compound & space group & system & method & remark & result \\
\hline
beta-Ga2O3 & - & Al_Ga–Li_Ga, charge +1, spin 3/2, on the Ga site with 4 O at a mean 1.84 Å and the Ga site with 6 O at a mean 2.00 Å, about C1 symmetry, nucleus: O with 2 Ga at 1.89 to 2.01 Å and 1 Li at 1.93 Å, 3.05 Å from the atom with the most spin & HSE06 & the ground state is unsure & ¹⁷O principal hyperfine coupling constant (smallest in magnitude) 21.3 MHz; ¹⁷O HFC principal value A_ii (second largest in magnitude) 21.6 MHz; principal component of A(¹⁷O) with the largest absolute value -104 MHz; core-polarization contribution to the ¹⁷O isotropic hyperfine coupling constant 35.7 MHz \\
Cd1 Te1 & - & V_Cd, spin magnetic moments of 0 and 1 μB in charge states 0 and -1, respectively & HISS & one charge is never the lowest (negative U); from an extrapolated curve; such values missed their lab check & relaxation energy in charge state 0, from the equilibrium geometry of charge state -1 1.33 eV \\
interstitial H near the interface of SiO2 on relaxed Si0.25Ge0.75(001) & - & 1.2 Å into the amorphous SiO2 from interface 2, bonded to 1 Ge at charge +1, bonded to 1 Si at charge -1, Fermi level at the VBM of Si0.25Ge0.75, against H2 molecules & r²SCAN & one site in one model; its rebonding leaves an atom further out short of a bond; its depth differs with its charge; not checked against measurements & defect formation energy E_f for q = -1 1.16 eV \\
a-In–Ga–Zn–O with cation ratio In:Ga:Zn = 1:3:6 & - & Zn atom (bonded to 5 O; to 4 O without the defect; 3.44 Å from the defect) at an O vacancy (charge +2; the missing O was bonded to 1 In and 3 Zn; nearest metals Zn at 2.0 Å, Zn at 2.0 Å, In at 2.4 Å, Zn at 2.5 Å and Zn at 2.9 Å) & LAK on r²SCAN geometries & such values missed their lab check; a learned potential made the glass & ⁶⁷Zn quadrupole coupling constant (C_Q) -17.7 MHz \\
pristine (001) facet of m-HfO2 & - & C atom (bonded to 3 H and N; one of 6 alike) of intact adsorbed HfCp(NMe2)3, surface coverage 0.95 nm⁻² & PBEsol ΔSCF on r²SCAN+rVV10 geometries & its lab check passed, but had no case like this; the surface is metastable, as it has a lower form; partly dissociated, with a bond stretched by over 18%; a bond of the surface opens & C 1s binding energy (referenced to the vacuum level of the adsorbate-free surface, calibrated to one measured line) 290.54 eV \\
VSi2 & P6222 & C migration by the interstitial mechanism, at the highest saddle for diffusion in three dimensions, C next to 2 Si and 2 V & r²SCAN & - & Bader charge on C -2.03 e; C Bader volume 11.2 Å3 \\
a parallel bilayer of MoSi2N4 with its upper layer shifted 5/12 of the cell's long diagonal from AbBcBbA AbBcBbA stacking & - & at -2% biaxial strain, sites lettered from the bottom, anions in capitals, AbBcBbA BcCaCcB is at 1/3 & r²SCAN+rVV10 & not checked against measurements & energy difference from the AbBcBbA BcCaCcB stacking 5.90 meV per unit cell; interlayer spacing d (between the facing atomic planes) 3.030 Å; electrostatic potential jump from the vacuum below to the vacuum above 69.9 mV \\
N_O in a stack of (010)-oriented m-HfO2 between (001)-oriented TiN electrodes with an O excess of 3.7 nm⁻² & - & 7.3 angstrom from the electrode's outer atomic plane at interface no. 1, inside monoclinic HfO2, bonding partners 3 Hf, 9.4×10¹³ per square centimetre & HSE06 & one site in one model; not checked against measurements & E_f at the electrode's E_F (N2 and O2 molecule references) 3.93 eV \\
alpha-cristobalite SiO2 (101) surface carrying 4.9 × 10¹⁴ single silanols/cm² & - & band of the O-H stretch of OH bonded to Hf (the lower in wavenumber of 2 such; one mode per cell) at the reacting site after the step O-HfCl2(OH)* + H2O → O-HfCl(OH)2* + HCl (earlier: HfCl4 binds at O-H and loses Cl as HCl, then H2O replaces the grafted group's Cl with OH, releasing HCl), in-plane cell area of 1.6 nm² & PBEsol & not checked against measurements; the product may have lower forms & per-cell infrared absorption intensity for light polarized normal to the surface 23 km/mol \\
2-atom Ir cluster on bare C54-TiSi2(001) & - & most stable structure found, including reactions with the surface & r²SCAN+rVV10 & this method missed its lab check; may include a change of the surface itself; it reacts with the surface, and a lower structure may well be missing; the thin slab distorts; the surface is metastable, as it has a lower form & energy gain per atom on clustering of isolated adatoms (positive if clustering is favourable) -0.29 eV \\
the reaction Si3H8* → SiH3SiH2* + SiH3* on Si-terminated NbSi2(10-12) precovered with 3.9 N(CH3)2 per nm² & - & 1.53 nm² cell & RPBE//rev-vdW-DF2 & not checked against measurements; an adsorbed state may be short-lived; it may split as it lands; the surface itself rearranges; the layer rearranges into a higher form than its reference, and a lower one may exist & reaction energy E_rxn, non-interacting separate adsorbates 0.40 eV \\
gas-phase reaction AlH(CH3)2 + CH3CH2OH → Al(CH3CH2O)(CH3)2 + H2 & - & - & transition-state theory with Eckart tunneling on ωB97M-V//ωB97X-D3(BJ) & this method missed its lab check on rates; overstated, as the saddle lies below the reactants & base-10 logarithm of the limiting high-pressure rate constant k_∞ in cm³ molecule⁻¹ s⁻¹ at 100 °C -10.5; base-10 logarithm of the limiting high-pressure rate constant k_∞ in cm³ molecule⁻¹ s⁻¹ at 200 °C -11.4; base-10 logarithm of the limiting high-pressure rate constant k_∞ in cm³ molecule⁻¹ s⁻¹ at 300 °C -11.9; base-10 logarithm of the limiting high-pressure rate constant k_∞ in cm³ molecule⁻¹ s⁻¹ at 400 °C -12.3 \\